ordered inverse spinel zinc orthostannate in P4122, No. 91, Au interstitial by r2SCAN meta-GGA (remark: the guest may have taken a host atom's site) → QTAIM charge of the Au atom with the defect in the +5 charge state 1.66 e, QTAIM charge of the Au atom with the defect in the +4 charge state 1.40 e
orthorhombic antimony selenide, Sb-site Au, Wyckoff position 4c, coordinated by 6 Se at an average distance of 2.95 Å by r2SCAN+rVV10 → QTAIM charge of the Au atom with the defect in the +4 charge state 0.22 e, QTAIM charge of the Au atom with the defect in the 0 charge state 0.15 e, QTAIM charge of the Au atom with the defect in the -1 charge state 0.11 e, QTAIM charge of the Au atom with the defect in the -2 charge state -0.02 e
tantalum(V) nitride (Ta3N5) in Cmcm, No. 63, Au interstitial by r2SCAN meta-GGA → QTAIM charge of the Au atom with the defect in the +3 charge state 0.65 e, QTAIM charge of the Au atom with the defect in the +1 charge state 0.16 e
indium nitride (InN), Au interstitial by r2SCAN meta-GGA → QTAIM charge of the Au atom with the defect in the +1 charge state 0.03 e
YAl3N4 in Cm, No. 8, Y-site Au, chemically ordered alloy by r2SCAN meta-GGA (remark: this charge state isn't settled) → QTAIM charge of the Au atom with the defect in the +1 charge state 0.53 e